DFT results

Compound	Symmetry	Case	Functional	Remark	Result
bixbyite In2O3	Ia-3	C on O's site next to Mo on In's site	r2SCAN	a level of C_O–Mo_In may be missing	metastable (+5/+4) transition level above the valence band 0.02 eV; metastable (+4/+3) transition level above the valence band 0.30 eV; metastable (+3/+2) triple donor level above the valence band 1.35 eV; metastable (+2/+1) double donor level above the valence band 0.71 eV
ordered Hf0.5Zr0.5O2	#7	pair made of substitutional La on the Zr site and substitutional Ga on the Hf site, alloy in an ordered configuration	r2SCAN	some electrons of Ga_Hf–La_Zr(-4) may be the host's own; the host may rearrange around Ga_Hf–La_Zr(-4)	metastable (−3/−4) transition level above the valence band 4.58 eV
4H-SiC	-	pair made of N in an interstitial position and substitutional Cl on the C site	HSE06	-	metastable (+1/0) donor level above the valence band 1.19 eV; metastable donor ionization energy (+1/0) 1.96 eV
monoclinic HfO2	-	pair made of substitutional Nb on the Hf site and substitutional F on the O site	r2SCAN	some electrons of F_O–Nb_Hf(-3) may be the host's own	metastable (−2/−3) triple acceptor level above the valence band 4.61 eV
diamond cubic Si	#227	pair made of O in an interstitial position and H in an interstitial position	r2SCAN	-	metastable (+1/0) donor level above the valence band 0.64 eV; metastable acceptor ionization energy (0/−1) 0.32 eV
α-quartz GeO2	-	pair made of substitutional P on the Ge site and substitutional Hf on the Ge site	r2SCAN	the host may rearrange around Hf_Ge–P_Ge(-1)	metastable acceptor ionization energy (0/−1) 3.84 eV
corundum (Al2O3)	-	pair made of substitutional F on the O site and substitutional C on the Al site	HSE06	C_Al–F_O can rearrange into a lower defect	metastable acceptor ionization energy (0/−1) 5.63 eV; metastable (0/−1) acceptor level below the conduction band 2.48 eV; metastable (−1/−2) double acceptor level above the valence band 5.29 eV; metastable (−1/−2) double acceptor level below the conduction band 2.81 eV
monoclinic ZrO2	P21/c	Ga on Zr's site next to N on O's site	HSE06	-	metastable (+2/+1) double donor level above the valence band 2.74 eV; metastable (+2/+1) double donor level below the conduction band 2.46 eV; metastable (+1/0) donor level above the valence band 2.17 eV; metastable donor ionization energy (+1/0) 3.04 eV; metastable acceptor ionization energy (0/−1) 2.60 eV; metastable (0/−1) acceptor level below the conduction band 2.61 eV
A-La2O3	-	pair made of substitutional Zr on the La site and substitutional Ge on the La site	r2SCAN	Ge_La–Zr_La(0) has rearranged away from the named sites; the host may rearrange around Ge_La–Zr_La(0)	metastable (+1/0) donor level above the valence band 1.91 eV; metastable acceptor ionization energy (0/−1) 3.82 eV
wurtzite GaN	#186	pair made of a missing N atom and substitutional O on the N site	r2SCAN	-	metastable (+4/+3) transition level above the valence band -0.50 eV
beta-Ga2O3	#12	pair made of a missing Ga atom and substitutional Be on the Ga site	HSE06	Be_Ga–v_Ga(0) can rearrange into a lower defect; Be_Ga–v_Ga can rearrange into a lower defect	metastable acceptor ionization energy (0/−1) 1.72 eV; metastable (0/−1) acceptor level below the conduction band 2.46 eV
beta-Si3N4	-	pair made of substitutional Ge on the Si site and substitutional B on the Si site	r2SCAN	some electrons of B_Si–Ge_Si(-3) may be the host's own	metastable (−2/−3) triple acceptor level above the valence band 3.66 eV
cubic AlAs	-	pair made of a missing Al atom and substitutional Be on the Al site	HSE06	the host may rearrange around Be_Al–v_Al(0); Be_Al–v_Al can rearrange into a lower defect	metastable acceptor ionization energy (0/−1) 1.10 eV; metastable (0/−1) acceptor level below the conduction band 0.99 eV
zinc-blende GaSb	F-43m	Be on Ga's site next to a vacancy of Sb	HSE06	the host may rearrange around Be_Ga–v_Sb(-2)	metastable (−1/−2) double acceptor level above the valence band 0.46 eV; metastable (−1/−2) double acceptor level below the conduction band 0.30 eV
C-type Y2O3	-	pair made of a missing Y atom and substitutional N on the O site	HSE06	-	metastable (+4/+3) transition level above the valence band 1.04 eV; metastable (+4/+3) transition level below the conduction band 4.62 eV; metastable (+3/+2) triple donor level above the valence band 0.69 eV; metastable (+3/+2) triple donor level below the conduction band 4.97 eV; metastable acceptor ionization energy (0/−1) 3.43 eV; metastable (0/−1) acceptor level below the conduction band 2.23 eV
wurtzite AlN	-	substitutional Sn on the Al site	r2SCAN	-	metastable (+1/0) donor level above the valence band 4.04 eV; metastable acceptor ionization energy (0/−1) 3.81 eV
zinc-blende CdTe	#216	pair made of a missing Cd atom and substitutional Br on the Te site	r2SCAN	-	metastable acceptor ionization energy (0/−1) 0.11 eV
zinc-blende GaAs	-	pair made of a missing Ga atom and substitutional Si on the As site	r2SCAN	Si_As–v_Ga(0) can rearrange into a lower defect; Si_As–v_Ga can rearrange into a lower defect	metastable acceptor ionization energy (0/−1) 0.27 eV
HfSiO4	#141	pair made of a missing Si atom and substitutional Ti on the Hf site	r2SCAN	Ti_Hf–v_Si can rearrange into a lower defect	metastable (−1/−2) double acceptor level above the valence band 2.20 eV; metastable (−2/−3) triple acceptor level above the valence band 1.69 eV
CuAu-type In0.5Ga0.5As	-	gallium–arsenic divacancy, alloy in an ordered configuration	HSE06	-	metastable acceptor ionization energy (0/−1) 0.54 eV; metastable (0/−1) acceptor level below the conduction band 0.09 eV; metastable (−1/−2) double acceptor level above the valence band 0.36 eV; metastable (−1/−2) double acceptor level below the conduction band 0.26 eV
α-quartz SiO2	P3221	F on O's site next to a vacancy of O	r2SCAN	F_O–v_O(+3) may not be converged	metastable (+3/+2) triple donor level above the valence band 1.78 eV